Compound & Symmetry & Case & Functional & Remark & Result & experiment \\
\hline
GeSc2Te4 & - & sheet, uniaxial ε = +1.6% along the shortest lattice translation & WC & - & hole mass (harmonic mean over directions) 0.230 m_e & - \\
MgZn4O5 & P3m1 & +3% uniaxial strain along [1-100], other dimensions held & PBEsol & - & hole mass (harmonic mean over directions) 0.646 m_e; energy relative to the unstrained cell 6.317 meV/atom; uniaxial stress, positive in tension 5.910 GPa & - \\
Ge3Si3N8 & Cc & +1.5% biaxial strain in the (001) plane, other dimensions held & PBE & doubtful & hole mass (harmonic mean over directions) 1.471 m_e & - \\
PbSrTi2O6 & P4/mmm & at a pressure of 10 GPa & PBE & - & hole mass (harmonic mean over directions) 0.487 m_e & - \\
TaNbO5 & Pmc21 & +1.5% (010) biaxial strain & PBE & doubtful & hole mass (harmonic mean over directions) 5.610 m_e & - \\
BaSr2MgGe2O8 & P-3m1 & -4.5% (0001) biaxial strain & GLLB-SC & doubtful & hole mass (harmonic mean over directions) 1.458 m_e & - \\
tetragonal germanium dioxide & - & +1.5% shear deformation between [110] and [001] & LDA & - & hole mass (harmonic mean over directions) 1.298 m_e; energy relative to the unstrained cell 1.001 meV/atom; shear stress 2.354 GPa & - \\
Al3P2As & Imm2 & - & PBEsol & - & hole mass (harmonic mean over directions) 0.308 m_e; shear modulus (Hill average) 43.61 GPa; Young's modulus (Hill average) 111.1 GPa; Poisson's ratio (Hill average) 0.274; Vickers hardness (empirical estimate) 6.585 GPa & - \\
W4S7Te & Cm & under uniaxial strain of +1.6% in the [100] direction & vdW-DF2 & - & hole mass (harmonic mean over directions) 0.714 m_e & - \\
HfSiC2 & P3m1 & - & WC & doubtful & hole mass (harmonic mean over directions) 2.545 m_e & - \\
Mg2CdZnO4 & P4mm & - & PBE & - & hole mass (harmonic mean over directions) 0.745 m_e & - \\
ilmenite cadmium metastannate & R-3 & - & PBEsol & doubtful & hole mass (harmonic mean over directions) 2.588 m_e & - \\
AlBN2 & P-4m2 & -2.4% biaxial strain in the (001) plane & LDA & doubtful & hole mass (harmonic mean over directions) 0.838 m_e & - \\
Mg2SnSiN4 & I-4 & - & PBEsol & - & hole mass (harmonic mean over directions) 1.066 m_e & - \\
ZrSnS2Se2 & P3m1 & under uniaxial strain of +1% in the [1-100] direction & PBE+D3(BJ) & doubtful & hole mass (harmonic mean over directions) 0.312 m_e & - \\
rock-salt magnesium selenide & - & - & r²SCAN & - & hole mass (harmonic mean over directions) 0.405 m_e & - \\
SrBa2F6 & P-3m1 & - & optB88-vdW & doubtful & hole mass (harmonic mean over directions) 5.284 m_e & - \\
Pb2ZnSTe2 & P3m1 & - & RPBE & - & hole mass (harmonic mean over directions) 0.548 m_e & - \\
MgCd5S3Se3 & Pm & - & PBE & - & hole mass (harmonic mean over directions) 0.301 m_e & - \\
HfGeSi2O8 & I-4m2 & in the HfZrSi2O8 lattice & PBEsol & - & hole mass (harmonic mean over directions) 2.310 m_e & - \\
Sc3InN4 & R-3m & -1% biaxial strain in the (0001) plane & PBEsol & - & hole mass (harmonic mean over directions) 0.387 m_e; energy relative to the unstrained cell 3.624 meV/atom; mean in-plane stress, positive in tension -4.863 GPa & - \\
3R-MoSe2 & R3m & -0.75% biaxial strain in the (0001) plane & LDA & - & hole mass (harmonic mean over directions) 0.979 m_e; energy relative to the unstrained cell 1.676 meV/atom; mean in-plane stress, positive in tension -1.770 GPa & MoSe2 (phase not stated): hole mass 0.75 m_e (monolayer, spin-resolved, heavier of two spin-split valence bands) \\
MoAsF & R3m & under uniaxial strain of +0.75% in the [1-100] direction & rVV10 & doubtful & hole mass (harmonic mean over directions) 1.894 m_e & - \\
TiSi2C3 & P3m1 & -1.5% biaxial strain in the (0001) plane & PBEsol & doubtful & hole mass (harmonic mean over directions) 0.840 m_e & - \\